Simulation summary

Q: What does one-shot HSE06 on r2SCAN+rVV10 orbitals and geometries give for an unsupported (112) nanosheet comprising 8 cationic layers of t-HfO2 (P42/nmc) (atomic oxygen chemisorbed as peroxide, 1 per side in each 36 Å² surface cell, axes of the 3.6 × 3.6 × 5.2 Å cell) (remark: not checked against measurements; the k-mesh can miss a band edge)?
A: The electron affinity (EA) from the bulk conduction band minimum, higher-vacuum-level face is 2.98 eV and the Eea relative to the bulk conduction-band edge (face with the lower vacuum energy) is 1.92 eV.

Q: What does one-shot HSE06 on r2SCAN+rVV10 orbitals and geometries give for a free-standing (001) slab of antipolar orthorhombic (Pbca) ZrO2 with 6 cation layers (hkl for a 10.1 × 5.3 × 5.1 Å cell, adsorbate-free, in-plane cell optimized, areas quoted as cleaved) (remark: not checked against measurements; the k-mesh can miss a band edge)?
A: The bulk-referenced electron affinity (average of the two surfaces) is 2.37 eV.